DFT results

Within r2SCAN, Na$_4$MgGe$_2$Se$_6$ (space group C2) is found to have a crystal density of 3.87 g/cc, a signed distance to the hull of all other phases (positive above) of -9 meV per atom and an atomisation energy per atom of 3.28 eV/atom.
barium antimonate (space group P$\bar{3}$1m) was studied in r2SCAN, where its crystal density equals 5.54 g/cc, its signed distance to the hull of all other phases (positive above) equals -156 meV per atom and its atomisation energy per atom equals 4.73 eV/atom.
KZnP (space group P6$_3$/mmc) was studied in PBE, where its crystal density equals 3.01 g/cc, its signed distance to the hull of all other phases (positive above) equals -96 meV per atom and its atomisation energy per atom equals 2.30 eV/atom.
Within r2SCAN, sodium magnesium hydride (space group R$\bar{3}$c) is found to have a crystal density of 1.51 g/cc, a signed distance to the hull of all other phases (positive above) of -20 meV per atom and an atomisation energy per atom of 2.25 eV/atom.
Within PBE, Na2PtH6 (space group Fm-3m) is found to have a crystal density of 4.11 g/cc, a signed distance to the hull of all other phases (positive above) of -72 meV per atom and an atomisation energy per atom of 2.73 eV/atom.
wurtzite-derived Zn$_3$MoN$_4$ was studied in PBE, where its crystal density equals 5.81 g/cc, its signed distance to the hull of all other phases (positive above) equals -47 meV per atom and its atomisation energy per atom equals 4.03 eV/atom.
calcium carbide (space group I4/mmm) was studied in r2SCAN, where its crystal density equals 2.23 g/cc, its signed distance to the hull of all other phases (positive above) equals 94 meV per atom and its atomisation energy per atom equals 5.91 eV/atom. Experiment gives it a density of 2.2 g/cm³ (298 K).
Within r2SCAN, lithium aluminum nitride (space group I$\bar{4}$2d) is found to have a crystal density of 2.39 g/cc, a signed distance to the hull of all other phases (positive above) of 48 meV per atom and an atomisation energy per atom of 3.93 eV/atom. Experiment gives Li3AlN2 (cubic, Ia-3) a density of 2.33 g/cm³ (experimental).
Within r2SCAN, KTl (space group R3m) is found to have a crystal density of 4.52 g/cc, a signed distance to the hull of all other phases (positive above) of 42 meV per atom, an atomisation energy per atom of 1.61 eV/atom and an electronic density of states at the Fermi level N(E$_F$) of 0.49 per eV per atom.
Within PBE, CuAuI$_4$ (space group C2/c) is found to have a crystal density of 5.05 g/cc, a signed distance to the hull of all other phases (positive above) of -20 meV per atom and an atomisation energy per atom of 2.09 eV/atom.
Within r2SCAN, ZrMoRu$_2$ (space group Fm$\bar{3}$m) is found to have a crystal density of 10.08 g/cc, a signed distance to the hull of all other phases (positive above) of 271 meV per atom, an atomisation energy per atom of 6.08 eV/atom and an electronic density of states at the Fermi level N(E$_F$) of 1.32 per eV per atom.
Within r²SCAN+rVV10, magnesium carbonate (space group P6$_3$/mmc) is found to have a crystal density of 2.48 g/cc and an atomisation energy per atom of 5.74 eV/atom. In the lab, MgCO3 (R-3c) shows a cohesive energy of 2707.7 kJ/mol (298 K). In the lab, MgCO3 (magnesite, R-3c) shows a density of 3.009 g/cm³ (calculated density).